According to r2SCAN+rVV10, Zn at the Al position in AlB₂N₃ in P6₃mc, no. 186 (x_Zn = 12.5%) (remark: doubtful) has a calculated largest eigenvalue gap in the neighborhood of the Fermi level of 3.895 eV.
According to GGA-PBEsol, a (001) thin film of GaAg₆Au₅ (approximately 12 Å in thickness, {110}-oriented in the parent tetragonal frame, indium in place of the outermost silver) (remark: doubtful) has a WF of 4.31 eV.
At the GGA-PBEsol level, the neutral O self-interstitial in Fe₂EuBaO₅ in P4/mmm, no. 123 (36-atom simulation cell, with respect to the elemental phases) (remark: not the ground state) shows a formation energy of -2.37 eV.
At the HSE06 hybrid DFT level, Sc₂Se in P6₃/mmc, no. 194 shows a calculated band-gap energy of 0.00 eV.